Calculated properties

| Formula | Symmetry | Functional | Result |
|---|---|---|---|
| SrNiPt | P63/mmc | r2SCAN | reflectivity at 450 nm 49 %; reflectivity at 550 nm 47 %; reflectivity at 633 nm 47 %; reflectivity at 650 nm 48 % |
| Sr2Ni4Ga3Sn | P-4m2 | r2SCAN | ρλ along the worst axis 29.2 ×10⁻¹⁶ Ω m² |